First-principles data

Zr2GeO6 [#15] by r2SCAN => mass per unit volume 6.01 g/cm^3, energy relative to competing phases 23 meV atom⁻¹, energy of cohesion 6.68 eV per atom
Mn3Co2Ge5 [Pmmm] by r2SCAN => total magnetic moment per atom 0.00 μB/atom
CaZr5C3 [#8] by r2SCAN => total magnetic moment per atom 0.00 μB/atom
Sc2InN2 [#164] by r2SCAN => calculated electronic band gap 0.00 eV
La5CuTi3O15 [P3c1] by r²SCAN+U => E_f -3.38 eV per atom
BaCo2RuO5 [R-3m] by r²SCAN+U => largest atomic magnetic moment 2.39 μ_B, saturation magnetisation μ_0M_s 0.00 T, abs(P(EF)) 0.00 %, min(E_non-FM) − EFM -107 meV per magnetic atom
Mg5Mo2O8 [#139] by r²SCAN+U => G 118 GPa, Young's modulus E 288 GPa
Mn2HgGa(102) slab [#123] by r2SCAN => vacuum work function 4.42 eV
alpha-PbO2-type MnF2(111) slab by r²SCAN+U => surface energy 0.59 J/m2
Y2MoN4 [#62] by r2SCAN => atomic volume 14.8 Å^3/atom
Ni2CdPb(210) slab [#225], no spin by r²SCAN+rVV10 => surface energy 0.93 J/m2
SrP2Se6 [#2] by r2SCAN => total magnetic moment per atom 0.00 μB/atom
Sc2WO5 [#25] by r2SCAN => atomic volume 12.7 Å^3/atom
YAlSiO5 [#14] by r2SCAN => total magnetic moment per atom 0.00 μB/atom
KFeO2 [Pna21] by r²SCAN+U => incompressibility 57 GPa
Cr2SiBi [#129] by r²SCAN+rVV10 => largest atomic magnetic moment 3.24 μ_B, saturation magnetisation μ_0M_s 0.00 T, abs(P(EF)) 0.00 %, min(E_non-FM) − EFM -97 meV per magnetic atom
MnZn2P2 [#115] by r²SCAN+rVV10 => mass per unit volume 4.69 g/cm^3, energy of cohesion 3.15 eV per atom
MgOs2O6 [#146] by HSE06 => total magnetic moment per atom 0.00 μB/atom
Sr4Bi2Te [#122], light: sun, lifetime: 1, gap: HSE06, bands: semilocal by AMSET (on r²SCAN's bands) => electron mobility (μe) of the cell's absorber 11.4 cm2/V·s, hole mobility in the cell 70.2 cm2/V·s
MnAl4N5 [#82] by r2SCAN (remark: the magnetic order is undecided) => largest atomic magnetic moment 3.19 μ_B, saturation magnetisation μ_0M_s 0.44 T, min(E_non-FM) − EFM 4 meV per magnetic atom
MnGeSi2N5 [#14] by r2SCAN => atomic volume 11.3 Å^3/atom
La2NbAg [P4/nmm] by PBEsol => atomic volume 26.0 Å^3/atom
La2MoN3 [#11] by r2SCAN => total magnetic moment per atom 0.00 μB/atom
InTi2Se4(100) slab [#227] by r2SCAN => vacuum work function 4.47 eV